Computed values

When adsorbed CH₃CN on Si-terminated CoSi₂(111) is calculated with r2SCAN+rVV10//rev-vdW-DF2 (remark: the same calculation in rev-vdW-DF2 missed its lab check), the binding energy to the surface (negative if bound) is -1.50 eV and the E_form (ref. CH₄(g), NH₃(g), H₂(g)) is 2.33 eV.